First-principles data

- LiLa₂RuO₆ [#12]: r2SCAN (remark: not the ground state) length of lattice vector a 9.633 angstrom, b-axis lattice constant 5.494 angstrom, cell length c 5.611 angstrom
- Hg₃ZnSeTe₃ [#25], Sb-on-Hg substitution (next to 2 Se and 2 Te), 1 out of 12: r2SCAN length of lattice vector a 4.551 angstrom, b-axis lattice constant 9.026 angstrom, cell length c 6.393 angstrom, mean dopant–neighbour distance over the 4 closest atoms 2.903 angstrom, volume change per atom 1.937 %
- ordered SrTe₀.₂Se₀.₈ [#139]: HSE06 length of lattice vector a 4.504 angstrom, cell length c 31.77 angstrom, ρ_calc 4.542 g/cm^3, nearest-neighbor distance averaged over all atoms 3.126 angstrom, avg. distance from Te to its 6 NNs 3.224 angstrom
- Hf4ZnC2Sb [P-6m2], Ta substituting for Hf (site 1 of 2), 1 in 16: r2SCAN length of lattice vector a 3.318 angstrom, cell length c 13.94 angstrom, mean dopant–neighbour distance over the 3 closest atoms 2.205 angstrom, volume change per atom -0.647 %
- fcc Ti: r2SCAN length of lattice vector a 4.113 angstrom; vs observed: Ti (fcc, Fm-3m): a = 4.02 Å (film, nanostructure, nanocrystalline, initial growth stage, ion-beam sputtered)
- Ti₅Rh₄Pd [#123]: r2SCAN length of lattice vector a 2.942 angstrom, cell length c 17.21 angstrom, ρ_calc 8.441 g/cm^3, nearest-neighbor distance averaged over all atoms 2.676 angstrom, minimum interatomic distance 2.634 angstrom
- KCuF₃ [#221], Li-on-Cu substitution, 1 out of 7: r2SCAN length of lattice vector a 3.987 angstrom, mean dopant–neighbour distance over the 6 closest atoms 2.066 angstrom, volume change per atom -0.915 %
- scheelite-type BaMoO₄ [#88], Li-on-Mo substitution, 1 out of 8: r2SCAN length of lattice vector a 5.616 angstrom, cell length c 12.85 angstrom, mean dopant–neighbour distance over the 4 closest atoms 1.916 angstrom, volume change per atom 0.766 %